Calculated properties

- HfZrO4 [Pc], W on Hf's site next to interstitial H, polar orthorhombic phase, Hf and Zr in alternate (001) planes, charge 0, spin 1/2, about C1 symmetry, nucleus: O with 1 W at 2.05 Å, 1 H at 2.06 Å, 1 Hf at 2.09 Å and 1 Zr at 2.21 Å, 2.05 Å from the atom with the most spin: HSE06 isotropic part of the ¹⁷O hyperfine tensor 3.08 MHz, A_dip(¹⁷O) (A∥ = A_iso + 2A_dip) -6.38 MHz, ¹⁷O nuclear quadrupole coupling e²Qq/h -3.37 MHz, EFG asymmetry parameter η 0.74, ∫(ρ↑ − ρ↓) dV over the atom's Voronoi cell 0.043 electrons, p-projected spin magnetization within the atom's PAW sphere 0.014 electrons
- α-Al2O3 [R-3c], C on O's site next to interstitial Cu, charge 0, spin 1/2, about C1 symmetry, nucleus: O with 4 Al at 1.85 to 2.10 Å and 1 Cu at 2.10 Å, 2.1 Å from the atom with the most spin: HSE06 isotropic part of the ¹⁷O hyperfine tensor -21.3 MHz, A_dip(¹⁷O) (A∥ = A_iso + 2A_dip) -5.89 MHz, ¹⁷O nuclear quadrupole coupling e²Qq/h 1.68 MHz, EFG asymmetry parameter η 0.79, ∫(ρ↑ − ρ↓) dV over the atom's Voronoi cell 0.030 electrons, integrated s spin density inside the atomic PAW sphere 0.003 electrons